Computed values

1. CdMgO2 (space group R-3m): DFT-PBEsol theoretical smallest direct gap 1.852 eV
2. Fe3MnCo4 (space group Im-3m): PBEsol+SOC density of states within about 0.4 eV of the Fermi level 0.649 states/eV per atom, largest spin moment on one atom 3.037 μB, largest orbital moment on one atom, in size 0.069 μB
3. Pt4ScHfMg2Sr2 (space group C222): PBEsol+SOC (remark: doubtful: it includes the strain energy of another functional's geometry) formation energy -0.80 eV/atom
4. IrV (space group Pmma), in the unit cell of CrIr: PET-OMAD-S (machine-learned potential) (remark: without LO-TO splitting) highest zone-center phonon 300 cm-1
5. Ca2CoPtN (space group P4/mmm): DFT-HSE06 volume 17.4 Å³/atom
6. PtCo2Nb (space group Fm-3m): optB88-vdW density of states within about 0.2 eV of the Fermi level 1.437 states/eV per atom, mean Fermi velocity 2.065 10⁵ m/s, spin polarisation near the Fermi level -50.18 %, largest spin moment on one atom 0.375 μB
7. PdPt2Rh (space group P4/mmm): DFT-HSE06 density of states within about 0.2 eV of the Fermi level 1.156 states/eV per atom, mean Fermi velocity 3.887 10⁵ m/s, shear modulus (Hill average) 58.30 GPa, Young's modulus (Hill average) 162.2 GPa, elastic constant C11 299.4 GPa, elastic constant C12 222.5 GPa
8. SnIrSr2N2 (space group Pmmm): SCAN+rVV10 volume 19.4 Å³/atom
9. Mo3TaNb2 (space group P4mm): DFT-PBEsol bulk modulus 234 GPa
10. Cu2ZrSc3 (space group P4/mmm), -1.2% (001) biaxial strain: PET-OMat-S (machine-learned potential) volume 19.1 Å³/atom
11. Al2In3P3As2 (space group Imm2), -1% (001) biaxial strain: DFT-HSE06 theoretical band gap 1.61 eV
12. BaSrScSbO6 (space group F-43m): r2SCAN+D3(BJ) hole mass (harmonic mean over directions) 1.184 m_e, highest zone-centre vibration of the computed cell 795.4 cm⁻¹
13. Co3In2B2 (space group Cmmm): DFT-PBEsol lowest optical phonon at the zone centre (negative if imaginary) 57.83 cm⁻¹
14. Sn2InNi3 (space group P6/mmm), -3% (0001) biaxial strain: SG4 volume 16.1 Å³/atom
15. delafossite silver aluminate (space group R-3m), under 6 GPa: DFT-r2SCAN (remark: doubtful: the k-mesh, or the interpolation on it, may be too coarse) mean linear thermal expansion coefficient at 300 K 5.433 10⁻⁶/K, thermal expansion coefficient along the c axis at 300 K 2.088 10⁻⁶/K, mean Grüneisen parameter at 300 K 1.169
16. θ-Al2O3 (space group C2/m), -1% biaxial strain in the (001) plane: r2SCAN+D4 mean electronic relative permittivity 2.971, long-wavelength refractive index (mean over directions) 1.724 [experimental value: unstrained Al2O3 (phase not stated): electronic permittivity = 3.1; unstrained Al2O3 (sapphire, R-3c): refractive index = 1.76 (visible)]
17. Ru3LaB2 (space group P6/mmm): DFT-HSE06 formation energy -0.52 eV/atom
18. Ag2HgGeTe4 (space group I-42m): DFT-PBEsol lowest optical phonon at the zone centre (negative if imaginary) 23.11 cm⁻¹
19. MgCaBa (space group I4mm), -1% (110) biaxial strain: r2SCAN+D3(BJ)-ATM theoretical band gap 0.00 eV
20. YTaAl4 (space group F-43m): BEEF-vdW formation energy -0.33 eV/atom
21. AGSe (space group P-4m2), ε = +2.4% along [110], all other strain components zero: DFT-HSE06 theoretical smallest direct gap 0.835 eV [experimental value: unstrained AgGaSe2 (chalcopyrite, I-42d): band gap = 1.85 eV]
22. InPt5Si (space group P4/mmm): SCAN (remark: doubtful: it includes the strain energy of another functional's geometry) formation energy -0.66 eV/atom
23. diplatinum silicide (space group Fm-3m): SCAN+rVV10 density of states within about 0.2 eV of the Fermi level 0.517 states/eV per atom, mean Fermi velocity 5.066 10⁵ m/s
24. YCa2S3 (space group P-3m1), [0001] axis strained uniaxially by +3%: DFT-r2SCAN density of states within about 0.2 eV of the Fermi level 0.216 states/eV per atom, energy relative to the unstrained cell 6.190 meV/atom, uniaxial stress, positive in tension 3.015 GPa
25. InGa5As5Sb (space group P3m1): PET-OMat-S (machine-learned potential) elastic constant C44 27.03 GPa, Poisson's ratio (Hill average) 0.252, Vickers hardness (empirical estimate) 4.791 GPa, longitudinal speed of sound in a polycrystal 4.313 km/s, transverse speed of sound in a polycrystal 2.484 km/s, elastic Debye temperature 277.8 K
26. Pd3W (space group P63/mmc): PBEsol+DMFT largest lasting moment of a d shell in the paramagnet 0.000 μB, largest instantaneous moment of a d shell 0.795 μB, mass enhancement of the quasiparticles 1.019
27. MgCd2S2Te (space group Imm2): DFT-r2SCAN (remark: doubtful) hole mass (harmonic mean over directions) 0.420 m_e
28. CuTa3 (space group Pm-3n), in the unit cell of Ta3Au: DFT-r2SCAN theoretical band gap 0.00 eV
29. IrTiP (space group F-43m), under 2 GPa: HISS (remark: without LO-TO splitting) highest zone-center phonon 317 cm-1
30. Mo2GaC MAX phase (space group P63/mmc), -2% uniaxial strain along [1-100]: DFT-r2SCAN (remark: without LO-TO splitting) highest zone-center phonon 632 cm-1
31. Zn3Ca2BaO3S3 (space group R3): MACE-MPA-0 (machine-learned potential) volume 19.0 Å³/atom
32. AlGa2AgPr (space group I-4m2): PET-OMat-S (machine-learned potential) formation energy -0.49 eV/atom